DFT results

crystal  system  functional  remark  result
oxygen vacancy near the a-SiO2/a-InGaZnO4 interface (model 2)  0.5 Å deep in the a-InGaZnO4 layer measured from interface 2, bonded to 2 In and 1 Si  TASK  one site in one model; the glass itself may hold the carrier; the defect moves or rebonds away from this site; not converged with the cell's size; a lower structure may be missing; the same calculation in HSE06 missed its lab check  transition level above valence band of amorphous InGaZnO4 (+2/0) 2.37 eV
O vacancy near the amorphous Al2O3/amorphous InGaZnO4 interface  a-InGaZnO4 side, 0.7 Å from interface 2, local coordination 1 Al + 1 Ga + 1 In  HSE  one site in one model; a metastable level; the glass itself may hold the carrier; this method missed its lab check  transition level above valence band of amorphous InGaZnO4 (+1/0) 1.84 eV; transition level below conduction band of amorphous InGaZnO4 (+1/0) 0.78 eV; transition level above valence band of amorphous Al2O3 (+1/0) 1.72 eV; transition level below conduction band of amorphous Al2O3 (+1/0) 3.72 eV